First-principles data

YZr₂Co₂ [No. 139] by r²SCAN => principal component of the electric field gradient at the cobalt site -0.19 ×10²¹ V/m², EFG asymmetry (Co) 0.00, magnitude of the Co quadrupole coupling constant 1.92 MHz, highest ν_NQR(Co) 0.412 MHz
NaBa₂LaF₈ [No. 119] by r²SCAN => NN La–F separation 2.44 Å, NN Na–F separation 2.59 Å, NN Ba–F separation 2.65 Å